With DFT-r2SCAN, we obtain for Zr2NbC2N (I4/mmm) a resistivity times mean free path, ρλ (along c) of 9.120 10⁻¹⁶ Ω m².